Calculated properties

Task: estimate the r2SCAN with independent particles and HSE06's gap, at 589 nm result for tin(II) tungstate (SnWO4) in C2/c, #15.
Answer: birefringence at 589 nm (if below the direct band gap) 0.214 and refractive index n at 589 nm (below the direct band gap) 2.36

Task: estimate the r2SCAN+rVV10 with independent particles and HSE06's gap, at 589 nm result for Tc4O11F6 in P-1, #2.
Answer: birefringence at 589 nm (if below the direct band gap) 0.433 and refractive index n at 589 nm (below the direct band gap) 2.41

Task: estimate the r2SCAN with independent particles and HSE06's gap, at 589 nm result for Hg3SnF6 (mercury tin fluoride) in Pa-3, #205.
Answer: birefringence at 589 nm (if below the direct band gap) 0.000

Task: estimate the r2SCAN with independent particles and HSE06's gap, at 589 nm result for potassium dititanate (K2Ti2O5) in C2/m, #12.
Answer: birefringence at 589 nm (if below the direct band gap) 0.139 and refractive index n at 589 nm (below the direct band gap) 1.86

Q: What does r2SCAN with independent particles and HSE06's gap, at 589 nm give for caesium peroxide (Cs2O2) in Immm, #71?
A: The birefringence at 589 nm (if below the direct band gap) is 0.077 and the refractive index n at 589 nm (below the direct band gap) is 1.76.

Task: estimate the r2SCAN+rVV10 with independent particles and HSE06's gap, at 589 nm result for RbNaO (rubidium sodium oxide) in P4/nmm, #129.
Answer: birefringence at 589 nm (if below the direct band gap) 0.025 and refractive index n at 589 nm (below the direct band gap) 1.78

Task: estimate the r2SCAN+rVV10 with independent particles and HSE06's gap, at 589 nm result for ThBr2Cl2 in C2/m.
Answer: birefringence at 589 nm (if below the direct band gap) 0.101 and refractive index n at 589 nm (below the direct band gap) 1.92

Q: What does r2SCAN with independent particles and HSE06's gap, at 589 nm give for ZnGeP2S6 in R3?
A: The birefringence at 589 nm (if below the direct band gap) is 0.491 and the refractive index n at 589 nm (below the direct band gap) is 2.80.

Task: estimate the r2SCAN+rVV10 with independent particles and HSE06's gap, at 589 nm result for BaCu2O2 in I41/amd.
Answer: birefringence at 589 nm (if below the direct band gap) 0.050 and refractive index n at 589 nm (below the direct band gap) 2.39

Task: estimate the r2SCAN with independent particles and HSE06's gap, at 589 nm result for Sn2SbSF5 in Pm, #6.
Answer: birefringence at 589 nm (if below the direct band gap) 0.337 and refractive index n at 589 nm (below the direct band gap) 2.10

Task: estimate the r2SCAN+rVV10 with independent particles and HSE06's gap, at 589 nm result for BaTe2O6 in P312.
Answer: birefringence at 589 nm (if below the direct band gap) 0.150 and refractive index n at 589 nm (below the direct band gap) 2.13

Q: What does r2SCAN with independent particles and HSE06's gap, at 589 nm give for indium(I) tetrafluoroborate (InBF4) in Pnma, #62?
A: The birefringence at 589 nm (if below the direct band gap) is 0.010 and the refractive index n at 589 nm (below the direct band gap) is 1.64.